First-principles data

[GGA-PBEsol] VO2(R), (100) facet, 4.5 Å film: average distance from each atom to its closest neighbor = 1.791 angstrom, distance between the top and bottom atomic planes of the slab = 4.149 angstrom, shortest interatomic distance d_min = 1.787 angstrom
[GGA-PBEsol] La2AgCuSi2 (P-6m2, #187), (11-20) facet, 8.5 Å film: E_vac − E_F = 3.45 eV
[GGA-PBEsol] NbPbS2 (P63/mmc, #194), Se substituting for S (SeS), 25% Se (remark: doubtful): average DOS within approximately ±0.4 eV of the Fermi level = 0.329 states/eV per atom
[revPBE] WP, (100)-cut slab, about 11 Å thick: average DOS within approximately ±0.2 eV of the Fermi level = 0.467 states/eV per atom
[RPBE+D3] Ga2S3 (R-3, #148), (11-20) facet, 12.4 Å film (remark: doubtful: the cells may differ in a second way, such as a distortion that only some of them made, so their differences needn't come from the stated change): ionization potential = 6.30 eV
[GGA-PBE] ordered TiGa0.5Al0.5 (Pmmm, #47): lattice constant a = 2.825 angstrom, cell parameter along the b axis = 4.030 angstrom, cell length c = 5.627 angstrom, D_calc = 4.989 g/cm³, average distance from each atom to its closest neighbor = 2.810 angstrom, shortest interatomic distance d_min = 2.806 angstrom
[HSE] AsP, (11-20)-cut slab, about 9 Å thick: ionization potential = 5.25 eV
[GGA-PBEsol] rock-salt LaTe (Fm-3m): average DOS within approximately ±0.2 eV of the Fermi level = 0.691 states/eV per atom, average Fermi velocity = 6.445 10⁵ m/s
[vdW-DF-C09] K2PtC2 (P-3m1, #164) (remark: doubtful: it includes the strain energy of another functional's geometry): ΔE_f = -0.03 eV/atom
[r²SCAN] calcite-type SrCO3, Cd substituting for Sr (CdSr), 1 in 8: lattice constant a = 5.157 angstrom, cell length c = 18.21 angstrom, average bond length at the dopant site (6 nearest neighbors) = 2.351 angstrom, volume change per atom = -3.350 %
[HSE] 2H-SiC, N substituting for C (NC), 1 in 24: calculated largest energy gap near the Fermi level = 3.131 eV, calculated HOMO-LUMO energy gap ΔE_HL = 0.000 eV; vs experiment: undoped SiC (2H, P63mc): band gap = 3.2 eV
[PET-OMAD-S (machine-learned potential)] Na3PSe4 (P-421c, #114), (100) facet, 18.4 Å film: surface energy σ = 0.27 J m⁻²
[GGA-PBE] ordered Ge0.75Si0.25 (P-4m2, #115), Ga substituting for Ge (GaGe) (next to 4 Ge), 1 in 24: calculated HOMO-LUMO energy gap ΔE_HL = 0.000 eV
[MACE-MPA-0 (machine-learned potential)] GaAlO3 (R3c, #161), Cd substituting for Ga (CdGa), 1 in 8: substitution energy E_sub = 3.54 eV
[RPBE] ordered W0.5Mo0.5Si2 (Cmmm, #65) (remark: doubtful): average DOS within approximately ±0.2 eV of the Fermi level = 0.084 states/eV per atom
[r²SCAN] SnGeSb4Te8 (Cm), sheet, 1 layer (remark: doubtful): electron affinity = 4.69 eV
[GGA-PBEsol] Cs2TeI6 (Fm-3m, #225), (111) facet, 6.7 Å film: electron affinity = 4.12 eV
[rigid-ion Morse (force field)] TiSnO4 (I-4m2): Hill-averaged shear modulus G_H = 75.00 GPa, Hill-averaged Young's modulus = 197.3 GPa, mixing enthalpy with respect to I41/amd SnO2 and I41/amd TiO2 = 12.22 meV per atom, Poisson's ratio from the Hill-averaged bulk and shear moduli = 0.315, polycrystalline longitudinal elastic wave velocity v_l = 7.325 km s⁻¹, transverse acoustic velocity v_T in polycrystalline form = 3.805 km s⁻¹
[GGA-PBEsol] Fe4Ni (C2/m, #12): average volume per atom = 11.1 Å³ per atom
[PET-MAD-S 1.6 (machine-learned potential)] GaBAsSb (R3m, #160): ΔE_f = -0.03 eV/atom
[GFN1-xTB (tight binding)] ordered CuI0.75Br0.25 (P-43m, #215): electron effective mass = 0.20 m_0
[GGA-PBEsol] ordered In0.5Al1.5O3 (R3, #146): lattice constant a = 4.965 angstrom, cell length c = 13.32 angstrom
[GGA-PBE] Cd5SSe4 (R3m), Al substituting for Cd (site 1 of 5), 6.67% Al: lattice constant a = 4.345 angstrom, cell length c = 53.09 angstrom, average bond length at the dopant site (4 nearest neighbors) = 2.424 angstrom, volume change per atom = -0.348 %
[GGA-PBE] HfTa3C4 (Pm-3m, #221), neutral Ta vacancy (VTa), 32-atom cell (remark: doubtful): average DOS within approximately ±0.4 eV of the Fermi level = 0.255 states/eV per atom
[PBE0@PBE] InAlN2 (P3m1), (11-20) surface, 5.0 Å film: calculated electronic band gap = 2.52 eV; vs experiment: Al0.5In0.5N (alloy, wurtzite, P63mc): optical gap = 2.56 eV (film, sputtered on sapphire, degenerate n-type 10^20-10^21 cm-3, Burstein-Moss shifted)
[r2SCAN+D3(BJ)] ordered Sc0.5In0.5N (R-3m, #166), (11-20) facet, 4.9 Å film: surface energy σ = 2.76 J m⁻²
[GGA-PBEsol] ordered Si2Ge0.5Sn0.5C (P3m1, #156): ΔE_f = 0.38 eV/atom
[WC] rock-salt NaH, (001) facet, 12.0 Å film: electron affinity = 0.84 eV
[revPBE+D3(BJ)] ordered Mg0.5Zn0.5O (Pmc21, #26), (010) facet, 5.6 Å film: ionization potential = 5.30 eV
[GGA-PBEsol] sulvanite Cu3NbS4, Ti substituting for Nb (TiNb), 1 in 4: substitution energy E_sub = -0.24 eV
[GGA-PBEsol] ZnSiN2 (P3m1, #156), (11-20) facet, 4.6 Å film: ionization potential = 5.62 eV
[GGA-PBEsol] MgZnSiS4 (Imma): orientationally averaged effective hole mass (harmonic average) = 1.038 m_0, Hill-averaged shear modulus G_H = 27.15 GPa, Hill-averaged Young's modulus = 73.18 GPa, frequency of the highest optical mode at Γ in the computed cell = 436.8 cm^-1, Poisson's ratio from the Hill-averaged bulk and shear moduli = 0.347, polycrystalline longitudinal elastic wave velocity v_l = 6.074 km s⁻¹